Simulation summary

RuAl(100) (Pm-3m)/Nb2Se9(001) (P-1) interface by r2SCAN+rVV10 -> minimum atom–atom distance between film and substrate 2.42 Å, interface dipole barrier -0.80 eV